Computed values

r²SCAN predicts that LaMgPt2Ga (I-4m2) has a real relative permittivity (n² − k²) at 633 nm of -6.3 and an imaginary dielectric function ε_2(633 nm) of 11.
r²SCAN gives Ti3SnH (Pm-3m) a real relative permittivity (n² − k²) at 633 nm of 2.9 and an imaginary dielectric function ε_2(633 nm) of 19.